LAK run on HfZrO4 (R-3m) finished: electron band mass = 1.06 mₑ
LAK run on HfNbSi2O8 (P2) (remark: doubtful) finished: average DOS within approximately ±0.4 eV of the Fermi level = 0.308 states/eV per atom
WC run on HfTaMoC3 (P-3m1) finished: average DOS within approximately ±0.4 eV of the Fermi level = 0.356 states/eV per atom
SevenNet-0 (machine-learned potential) run on Ba2CuSe3 (P-6) finished: volume per atom = 39.8 Å³ per atom